First-principles data

| crystal | symmetry | case | lab value | method | result |
|---|---|---|---|---|---|
| Cd6S5Te | R3 | +1% uniaxial strain along [1-100], other dimensions held | - | EV93 | average electron effective mass 0.17 m_e |
| Ag1 Cd1 S4 Tl1 Zn1 | Aem2 | - | - | PET-OMat-S+D3(BJ) (machine-learned potential) | G_Hill 16.42 GPa; Young's modulus (Voigt–Reuss–Hill average) 45.09 GPa; highest Gamma-point phonon wavenumber of the calculated cell 305.6 cm^-1; ΔE relative to the I-4 configuration 3.833 meV per atom; Poisson's ratio (Hill) 0.373; longitudinal sound velocity v_l (polycrystalline) 3.864 km s⁻¹ |
| zinc germanium dinitride | R-3m | - | - | WC | ΔH_f 0.7 eV/atom |
| C2H4O2SSe | Pc | - | - | MACE-MPA-0+D3(BJ) (machine-learned potential) | ΔH_f -0.4 eV/atom |
| beta-indium(II) selenide | - | - | - | rev-vdW-DF2 | wavenumber of the lowest-lying optical phonon at the Brillouin zone centre (negative if imaginary) 10.76 cm^-1 |
| perovskite potassium metatantalate | - | (110) in-plane biaxial strain of +1% | unstrained KTaO3 (perovskite, Pm-3m): electron mass = 0.8 m_e (density-of-states, Seebeck coefficient) | HSE06 | average electron effective mass 0.41 m_e |
| In1 S3 Si1 | P-31m | +3% strain along [1-100], no Poisson relaxation | - | DD-r2SCANH | computed VBM–CBM gap 2.4 eV |
| Br6 Cs1 Ru1 Tl1 | I-4m2 | - | - | r2SCAN | density of states N(E) averaged over approximately E_F ± 0.4 eV 0.430 states/eV per atom; spin polarization P close to the Fermi level -99.74 %; highest spin moment of any atom 1.469 μB |